DFT results

Experiment gives BiFeO3 (perovskite, R3c) at ambient pressure a density of 8.331 g/cm³ (from unit-cell volume). According to DFT-r2SCAN, beta-bismuth ferrite (Pnma, orthorhombic) (under 4 GPa pressure) (remark: not the ground state) has a unit-cell edge length a of 5.638 Å, a cell parameter along the b axis of 7.763 Å, a c lattice constant of 5.407 Å, a mass per unit volume of 8.780 g/cm³, a mean NN distance of 2.072 Å and a shortest Fe nearest-neighbour distance of 2.018 Å.
At the DFT-HSE06 level, MnFe4Co2Pd (P42/mmc, tetragonal) (remark: doubtful: it includes the strain energy of another functional's geometry) shows a formation enthalpy of -0.2 eV/atom.
At the DFT-PBEsol level, Zr3Au2In (P4/mmm, tetragonal) (+1% uniaxial deformation along [001]) shows a density of electronic states g(E) within roughly 0.2 eV on either side of the Fermi level of 0.854 states/eV per atom and a tension-positive uniaxial stress of 0.616 GPa.
According to rVV10, C12H14Cl2N2O8 (P-1, triclinic) has a calculated band-gap energy of 3.1 eV.